Simulation summary

| Formula | Symmetry | Case | Functional | Result |
|---|---|---|---|---|
| indium selenide (In$_{2}$Se$_{3}$) | Cc, monoclinic | 600 K | r2SCAN+rVV10 | lattice thermal conductivity 1.0 W/(m K); isotopically pure lattice thermal conductivity 1.0 W/(m K); lattice thermal conductivity in 100 nm grains 0.82 W/(m K); lattice thermal diffusivity 0.74 mm²/s; isochoric heat capacity 1.41 MJ/(m³ K); heat capacity weighted anharmonic linewidth percent of frequency 4.8 |
| Cs2GeS4 | C2/m | at 300 K | r2SCAN+rVV10 | lattice thermal conductivity 0.72 W/(m K); isotopically pure lattice thermal conductivity 0.73 W/(m K); lattice thermal conductivity in 100 nm grains 0.58 W/(m K); lattice thermal diffusivity 0.60 mm²/s; isochoric heat capacity 1.20 MJ/(m³ K); heat capacity weighted anharmonic linewidth percent of frequency 4.3 |
| Ni3O4 | Cmmm | at 300 K | r2SCAN+U | lattice thermal conductivity (a) 17 W/(m K); lattice thermal conductivity (b) 18 W/(m K); lattice thermal conductivity (c) 36 W/(m K) |
| copper magnesium cobalt oxide (CuMgCoO$_{4}$) | Imma, orthorhombic | 300 K | r2SCAN+U | lattice thermal conductivity (a) 42 W/(m K); lattice thermal conductivity (b) 40 W/(m K); lattice thermal conductivity (c) 40 W/(m K) |
| MgCoSiO4 | Pnma | at 300 K | r2SCAN+U | lattice thermal conductivity 8.2 W/(m K); isotopically pure lattice thermal conductivity 8.2 W/(m K); lattice thermal conductivity in 100 nm grains 5.5 W/(m K); lattice thermal diffusivity 3.0 mm²/s; isochoric heat capacity 2.75 MJ/(m³ K); heat capacity weighted anharmonic linewidth percent of frequency 1.6 |
| Hg$_{2}$SiTe$_{4}$ | I-4, tetragonal | 300 K | r2SCAN+rVV10 | lattice thermal conductivity 1.2 W/(m K); isotopically pure lattice thermal conductivity 1.2 W/(m K); lattice thermal conductivity in 100 nm grains 0.65 W/(m K); lattice thermal diffusivity 0.94 mm²/s; isochoric heat capacity 1.24 MJ/(m³ K); heat capacity weighted anharmonic linewidth percent of frequency 3.1 |
| Nb-Fe-Pt-Sn compound Nb$_{2}$FePtSn$_{2}$ | I-42d, tetragonal | 600 K | r2SCAN meta-GGA | lattice thermal conductivity (a) 4.8 W/(m K); lattice thermal conductivity (b) 4.8 W/(m K); lattice thermal conductivity (c) 4.6 W/(m K) |
| Cd$_{4}$SeTe$_{3}$ | Pmm2, orthorhombic | 300 K | r2SCAN+rVV10 | lattice thermal conductivity (a) 4.0 W/(m K); lattice thermal conductivity (b) 3.6 W/(m K); lattice thermal conductivity (c) 3.7 W/(m K) |
| AsO$_{2}$Rb | Pbcm, orthorhombic | 300 K | r2SCAN meta-GGA | lattice thermal conductivity 2.3 W/(m K); isotopically pure lattice thermal conductivity 2.4 W/(m K); lattice thermal conductivity in 100 nm grains 1.9 W/(m K); lattice thermal diffusivity 1.4 mm²/s; isochoric heat capacity 1.73 MJ/(m³ K); heat capacity weighted anharmonic linewidth percent of frequency 3.8 |
| B$_{2}$CaO$_{6}$Ti | R-3, rhombohedral | 600 K | r2SCAN meta-GGA | lattice thermal conductivity 4.6 W/(m K); isotopically pure lattice thermal conductivity 4.7 W/(m K); lattice thermal conductivity in 100 nm grains 3.9 W/(m K); lattice thermal diffusivity 1.4 mm²/s; isochoric heat capacity 3.36 MJ/(m³ K); heat capacity weighted anharmonic linewidth percent of frequency 3.2 |
| BaAu2SnS4 | I222 | at 600 K | r2SCAN+rVV10 | lattice thermal conductivity (a) 0.86 W/(m K); lattice thermal conductivity (b) 0.36 W/(m K); lattice thermal conductivity (c) 0.63 W/(m K) |
| AlCdIO$_{6}$ | P-31c, trigonal | 600 K | r2SCAN meta-GGA | lattice thermal conductivity 4.1 W/(m K); isotopically pure lattice thermal conductivity 4.1 W/(m K); lattice thermal conductivity in 100 nm grains 3.3 W/(m K); lattice thermal diffusivity 1.3 mm²/s; isochoric heat capacity 3.19 MJ/(m³ K); heat capacity weighted anharmonic linewidth percent of frequency 2.2 |
| wurtzite-stannite CdCu$_{2}$Se$_{4}$Si | - | 300 K | r2SCAN meta-GGA | lattice thermal conductivity 2.9 W/(m K); isotopically pure lattice thermal conductivity 2.9 W/(m K); lattice thermal conductivity in 100 nm grains 1.3 W/(m K); lattice thermal diffusivity 1.7 mm²/s; isochoric heat capacity 1.73 MJ/(m³ K); heat capacity weighted anharmonic linewidth percent of frequency 3.4 |
| magnesium zinc nitride (Mg$_{2}$ZnN$_{2}$) | I4/mmm, tetragonal | 300 K | r2SCAN meta-GGA | lattice thermal conductivity 18 W/(m K); isotopically pure lattice thermal conductivity 19 W/(m K); lattice thermal conductivity in 100 nm grains 11 W/(m K); lattice thermal diffusivity 6.6 mm²/s; isochoric heat capacity 2.71 MJ/(m³ K); heat capacity weighted anharmonic linewidth percent of frequency 1.5 |
| MnO$_{24}$P$_{6}$Zr$_{4}$ | R-3, rhombohedral | 300 K | r2SCAN+U | lattice thermal conductivity (a) 1.8 W/(m K); lattice thermal conductivity (b) 1.8 W/(m K); lattice thermal conductivity (c) 1.3 W/(m K) |
| magnesium nickel manganese oxide (Mg$_{6}$NiMnO$_{8}$) | P4/mmm, tetragonal | 300 K | r2SCAN+U | lattice thermal conductivity 26 W/(m K); isotopically pure lattice thermal conductivity 27 W/(m K); lattice thermal conductivity in 100 nm grains 12 W/(m K); lattice thermal diffusivity 7.9 mm²/s; isochoric heat capacity 3.33 MJ/(m³ K); heat capacity weighted anharmonic linewidth percent of frequency 1.1 |